Computed values

NaSi2N3 in Cmc2_1, no. 36 / r2SCAN / lattice thermal conductivity in its best direction at 300 K by the Boltzmann equation in r2SCAN: 42.20 W/(m K)
β-B2O3 in Cmc2_1, no. 36 / DD-RSH-CAM / computed excess of the least direct gap over the band gap by DD-RSH-CAM: 0.19 eV
La2Pt3Si5 in Ibam, no. 72 / r2SCAN / volume: 18 Å³ per atom
Mg16Al12Sn in I-43m, no. 217 / r2SCAN / density: 2.40 g/cm³ / energy above competing phases: 49 meV/atom / cohesive energy: 2.54 eV/atom / states at Fermi level: 0.41 per eV per atom
AuInTe2 in I-42d / r2SCAN / volume: 33 Å³ per atom
La4GeTe3 in Pm-3m, no. 221 / r²SCAN+rVV10 / formation energy: -1.7 eV per atom
RbHg2Br5 in P2_1/m, no. 11 / r²SCAN+rVV10 / magnetic moment: 0.0 μB per atom
Sc3Ni2 in R-3, no. 148 / r²SCAN+rVV10 / plasma frequency along a: 1.62 eV / plasma frequency along b: 1.62 eV / plasma frequency along c: 1.99 eV / highest plasma frequency of any direction: 1.99 eV
CdGa4P4S in R3m, no. 160 / r2SCAN / electron-phonon coupling λ with 0.05 holes per atom in r2SCAN: 0.25 / logarithmic mean energy of the phonons that couple with 0.05 holes per atom in r2SCAN: 20.7 meV / superconducting temperature by anisotropic theory with 0.05 holes per atom in r2SCAN: 0.0 K / superconducting temperature with 0.05 holes per atom in r2SCAN: 0.0 K
Sc2AgTl in Fm-3m, no. 225 / r²SCAN+rVV10 / magnetic moment: 0.0 μB per atom
CuInSeS in I2_12_12_1, no. 24 / r²SCANh / magnetic moment: 0.0 μB per atom
AgIn3As2Te2 in P-4m2, temperature: 300 / Boltzmann equation in the hybrid HSE06 / mean width of the phonons, as a share of their frequency, at 300 K by the Boltzmann equation in HSE06: 2.42 % / share of the lattice thermal conductivity that is tunnelling between modes at 300 K by the Boltzmann equation in HSE06: 2.42 %